the gas-phase ion-pair formation e⁻ + BMe2(NHtBu) → BMe(NHtBu)⁺ + CH3⁻ + e⁻ was studied in CCSD(T)//ωB97X-D3(BJ) (remark: not checked against measurements), where its thermochemical reaction threshold ΔE(0 K) equals 9.83 eV.
the gas-phase dissociative electron attachment e⁻ + Sb(NEtMe)2(OH) → Sb(NEtMe)2 + OH⁻ was studied in PBE0-D3(BJ)//ωB97X-D3(BJ) (remark: not checked against measurements), where its thermochemical reaction threshold ΔE(0 K) equals 1.95 eV.
the gas-phase dissociative ionization e⁻ + SiMe(NMe2)3 → SiMe(NMe2)2 + NMe2⁺ (rearranged) + 2 e⁻ was studied in ωB97M-V//ωB97X-D3(BJ) (remark: not checked against measurements), where its thermochemical reaction threshold ΔE(0 K) equals 10.03 eV.
the gas-phase ion-pair formation e⁻ + SnMe(NMe2) → SnMe⁻ + NMe2⁺ (rearranged) + e⁻ was studied in CCSD(T)//ωB97X-D3(BJ) (remark: not checked against measurements), where its thermochemical reaction threshold ΔE(0 K) equals 7.63 eV.
Within B2GP-PLYP-D3(BJ)//ωB97X-D3(BJ), the gas-phase dissociative ionization e⁻ + La(vinyl)3 → La(vinyl)2⁺ + C2H3 + 2 e⁻ (remark: not checked against measurements) is found to have a thermochemical reaction threshold ΔE(0 K) of 8.16 eV.
the gas-phase ion-pair formation e⁻ + CHF2CF2CHF2 → CHF2CF2CF2⁺ + H⁻ + e⁻ (parent molecule: 1,1,2,2,3,3-hexafluoropropane) was studied in CCSD(T)//ωB97X-D3(BJ) (remark: not checked against measurements), where its thermochemical reaction threshold ΔE(0 K) equals 12.56 eV.
Within CCSD(T)//ωB97X-D3(BJ), the gas-phase dissociative ionization e⁻ + CoCl2(SMe2) → CoCl2 + Me2S⁺ + 2 e⁻ (remark: not checked against measurements) is found to have a thermochemical reaction threshold ΔE(0 K) of 9.65 eV.
Within PBE0-D3(BJ)//ωB97X-D3(BJ), the gas-phase dissociative ionization e⁻ + Sc(OH)(OiPr)2 → Sc(OH)(OiPr) + OiPr⁺ (rearranged) + 2 e⁻ (remark: not checked against measurements) is found to have a thermochemical reaction threshold ΔE(0 K) of 10.43 eV.
the gas-phase dissociative ionization e⁻ + YCl3(NHMe2) → YCl2(NHMe2)⁺ + Cl + 2 e⁻ was studied in CCSD(T)//ωB97X-D3(BJ) (remark: not checked against measurements), where its thermochemical reaction threshold ΔE(0 K) equals 11.18 eV.
the gas-phase ion-pair formation e⁻ + MoCp(OMe) → Mo(OMe)⁺ + Cp⁻ + e⁻ was studied in CCSD(T)//ωB97X-D3(BJ) (remark: not checked against measurements), where its thermochemical reaction threshold ΔE(0 K) equals 9.67 eV.
Within CCSD(T)//ωB97X-D3(BJ), the gas-phase dissociative ionization e⁻ + AlCl2(dmp) → AlCl2 + dmp⁺ (rearranged) + 2 e⁻ (dmp: 3-dimethylaminopropyl) (remark: not checked against measurements) is found to have a thermochemical reaction threshold ΔE(0 K) of 9.77 eV.
Within r²SCAN-D4//ωB97X-D3(BJ), the gas-phase dissociative electron attachment e⁻ + MnCp(CO)2(OH2) → Mn(CO)2(OH2)⁻ (as loosely held pieces) + Cp (remark: not checked against measurements; the double hybrid and the other functionals disagree; a ground state's spin is unsure) is found to have a thermochemical reaction threshold ΔE(0 K) of 3.20 eV.